Task: estimate the PBEsol+D3(BJ) result for ordered Cs0.5Rb0.5TlBr0.5Cl2.5 (Imm2) (remark: doubtful: the cell and its end members may not have kept one structure).
Answer: formation energy referenced to the I4mm phases of Cs2Tl2BrCl5 and Rb2Tl2BrCl5 0.353 meV/atom